When Co10Mn13B6 (Fm-3m) (double counting: fixed, bands: r2scan, kelvin: 600) is calculated with r2SCAN+DMFT at 600 K with a fixed double counting, paramagnetic, with an assumed rate for phonons, the DMFT resistivity at 600 K is 100 uOhm cm and the thermopower at 600 K from DMFT is -5 μV K⁻¹.
When CoMg (Fd-3m) (double counting: fixed, bands: r2scan, kelvin: 600) is calculated with r2SCAN+DMFT at 600 K with a fixed double counting, paramagnetic, with an assumed rate for phonons (remark: with mostly assumed scattering), the DMFT resistivity at 600 K is 97 uOhm cm.
We ran r2SCAN+DMFT at 600 K with a fixed double counting, paramagnetic, with an assumed rate for phonons on Al4NiMn (I4_1/amd) (double counting: fixed, bands: r2scan, kelvin: 600) and found that its DMFT resistivity at 600 K is 219 uOhm cm.
When Fe6GeTe4Se4 (C222) (double counting: fixed, bands: r2scan, kelvin: 600) is calculated with r2SCAN+DMFT at 600 K with a fixed double counting, paramagnetic, with an assumed rate for phonons (remark: with mostly assumed scattering), the DMFT resistivity at 600 K is 369 uOhm cm and the DMFT thermopower in the paramagnetic state at 600 K is 33 μV K⁻¹.
We ran r2SCAN+DMFT at 600 K with a fixed double counting, paramagnetic, with an assumed rate for phonons on Fe4Mn3V2Si3 (P-3m1) (double counting: fixed, bands: r2scan, kelvin: 600) and found that its DMFT resistivity at 600 K is 578 uOhm cm and its DMFT thermopower in the paramagnetic state at 600 K is -32 μV K⁻¹.
When RbRu2O6 (Fd-3m) (double counting: following, bands: r2scan, kelvin: 600) is calculated with r2SCAN+DMFT at 600 K, paramagnetic, with an assumed rate for phonons, the DMFT resistivity at 600 K is 176 uOhm cm.
We ran r2SCAN+DMFT at 600 K with a fixed double counting, paramagnetic, with an assumed rate for phonons on Ni3Co2As2 (Ibam) (remark: with mostly assumed scattering) and found that its DMFT resistivity at 600 K is 75 uOhm cm.
When Fe14MnV5Ti4Si8 (F-43m) (double counting: fixed, bands: r2scan, kelvin: 600) is calculated with r2SCAN+DMFT at 600 K with a fixed double counting, paramagnetic, with an assumed rate for phonons (remark: with mostly assumed scattering), the DMFT resistivity at 600 K is 665 uOhm cm and the thermopower at 600 K from DMFT is -64 μV K⁻¹.
When Ni3Co (P6_3/mmc) (double counting: fixed, bands: r2scan, kelvin: 600) is calculated with r2SCAN+DMFT at 600 K with a fixed double counting, paramagnetic, with an assumed rate for phonons, the DMFT resistivity at 600 K is 43 uOhm cm.
We ran r2SCAN+DMFT at 600 K with a fixed double counting, paramagnetic, with an assumed rate for phonons on NaFe4P12 (Im-3) (double counting: fixed, bands: r2scan, kelvin: 600) and found that its DMFT resistivity at 600 K is 206 uOhm cm.
We ran r2SCAN+DMFT at 600 K with a fixed double counting, paramagnetic, with an assumed rate for phonons on Al5GaMn4 (C2/m) and found that its DMFT resistivity at 600 K is 195 uOhm cm and its thermopower at 600 K from DMFT is -4 μV K⁻¹.
When corundum-type V2O3 (R-3c) (double counting: following, bands: r2scan, kelvin: 600) is calculated with r2SCAN+DMFT at 600 K, paramagnetic, with an assumed rate for phonons, the DMFT resistivity at 600 K is 355 uOhm cm.